Computed values

Task: estimate the r²SCAN result for a Rh_Ti center in antiferrodistortive TiSrO3 (μ_tot(q = +1) = 2 μB, μ_tot(q = 0) = 1 μB) (remark: depends on the cell's size; may include a distortion of the host itself).
Answer: mass-weighted displacement ΔQ between the charge states (+1/0) 1.56 amu^½ Å and largest displacement of an atom between the charge states (+1/0) 0.08 Å

Task: estimate the DD-r2SCAN result for a Rh_Ga center in GaP (μ_tot(q = -1) = 3 μB, μ_tot(q = -2) = 2 μB).
Answer: mass-weighted displacement ΔQ between the charge states (-1/-2) 2.28 amu^½ Å and largest displacement of an atom between the charge states (-1/-2) 0.13 Å